MS-PBEl run on Eu2InBi5 (space group I4/mmm) (remark: not the ground state; doubtful: it includes the strain energy of another functional's geometry) finished: formation energy per atom = -0.5 eV atom⁻¹
r2SCAN run on RhPdNi2Ge2 (space group P4mm) finished: formation energy per atom = -0.4 eV atom⁻¹